DFT results

compound	space group	case	functional	remark	result
vacuum-separated HfO₂ (101) slab containing 8 cation planes and constructed from the non-centrosymmetric orthorhombic structure (space group Pca2_1)	-	polar axis c, in-plane lattice relaxed, with areas as cut, with 1 × (OH⁻ added on the positive face and H⁺ added on the negative face) per 36 Å² cell	r2SCAN+rVV10	not checked against measurements; sensitive to the arrangement of H; the k-mesh can miss a band edge	ionisation energy (polarization's positive face) 6.23 eV; ionisation energy (polarization's negative face) 6.22 eV; electron affinity (polarization's positive face) 1.70 eV; electron affinity (polarization's negative face) 1.69 eV; calculated band gap (counting any surface states) 4.53 eV
InGaZnO₄ in a low-density amorphous state at 5.53 g/cm³	-	O atom (bonded to 1 In, 1 Ga and 2 Zn; 3.39 Å from the defect) at an O vacancy (charge 0; the missing O was bonded to 2 In and 1 Ga; nearest metals In at 1.5 Å, In at 2.0 Å, Ga at 2.9 Å, Ga at 3.2 Å and In at 3.2 Å)	LAK on r2SCAN geometries	such values missed their lab check; a learned potential made the glass	quadrupole coupling C_Q of ¹⁷O 2.59 MHz
initially clean wurtzite ZnO(101̄0) surface after adsorption of 4.5 H atoms per nm²	-	reaction H(g) → H(surface), cell area 1.34 nm²	RPBE//r2SCAN+rVV10	not checked against measurements	mean reaction energy (from zero up to this coverage) -2.45 eV
Ir	Fm3̄m, No. 225	As_Ir at the (111) CTB	RPBE on r2SCAN geometries	not checked against measurements	segregation energy (on the site nearest the fault plane, negative if bound) -0.168 eV
Si nitride Si-N scission by H₃PO₄ (SiF₃-NH₂ cluster, aqueous phase)	-	associative pathway, 3 additional explicit waters, etchant concentration 1 mol/L	ωB97M-V/SMD//B3LYP-D4	this method missed its lab check	electronic energy of the fourth transition state relative to the separated reactants (Si-N breaks and 4 H transfers) -62.6 kJ/mol; electronic energy of the product complex relative to the separated reactants -148.9 kJ/mol
vapor-phase elimination of atomic I from NbI₄ to give NbI₃	-	-	PBE0-D3(BJ)//ωB97X-D3(BJ)	not checked against measurements	bond dissociation energy at 0 K 2.86 eV
Cu segregated at the Σ7 (213̄0)[0001] symmetric tilt grain boundary in hcp Ru	-	one impurity atom per 0.61 nm²	r2SCAN	only its sign was checked against measurements; the host has moments that may be an artifact	Rice-Wang change in the work of separation per solute atom (negative if embrittling) (solute at its most stable site on either fracture surface) -0.74 eV; change in the work of separation per area (solute at its most stable site on either fracture surface) -0.19 J/m²
gas-phase electron–NHCl₂ collision process yielding the NHCl⁺ fragment ion, a neutral Cl atom and 2 free electrons	-	-	ωB97M-V//ωB97X-D3(BJ)	not checked against measurements; a ground state's spin is unsure	thermochemical threshold energy at 0 K 12.47 eV
GaN	-	Ga vacancy (VGa), charge -2, spin 1/2, about Cs symmetry, nucleus: Ga with 4 N at 1.92 to 1.96 Å, 1.92 Å from the atom with the most spin, mean of 2 alike	r2SCAN on HSE06 geometries	-	quadrupole coupling eQVzz/h of ⁶⁹Ga 13.7 MHz; net spin on the atom (in its Voronoi cell) -0.006 electrons
gas-phase reaction RuO3 → RuO + O2	-	-	CCSD(T)//PBE0-D3(BJ)	the same calculation in ωB97M-V missed its lab check on main-group barriers; the saddle lies below the separated products; the products need a change of spin	activation enthalpy at 298 K (one step) 336.0 kJ/mol
La2RhSi3	P6/mmm	r2SCAN structure	r2SCAN + Boltzmann transport with a constant mean free path	not checked against measurements	transverse orbital magnetoresistance Δρ/ρ (averaged over three axes, with field times mean free path at 100 T nm) 4.5 %; transverse orbital magnetoresistance Δρ/ρ (averaged over three axes, with field times mean free path at 1000 T nm) 94 %; longitudinal orbital magnetoresistance Δρ/ρ (averaged over three axes, with field times mean free path at 100 T nm) 2.6 %; longitudinal orbital magnetoresistance Δρ/ρ (averaged over three axes, with field times mean free path at 1000 T nm) 34 %
amorphous In₂O₃ (a-In₂O₃)	-	O atom (bonded to 3 In; 3.18 Å from the defect) at an O vacancy holding one H (charge -1; as H on metal; the missing O was bonded to 3 In; nearest metals In at 1.4 Å, In at 1.9 Å, In at 2.3 Å, In at 3.1 Å and In at 3.8 Å)	r2SCAN	such values missed their lab check; a learned potential made the glass; metals trap two of the electrons, and in HSE06 such forms are almost never as stable as charge +1	quadrupole coupling C_Q of ¹⁷O 4.50 MHz; field-gradient asymmetry η 0.46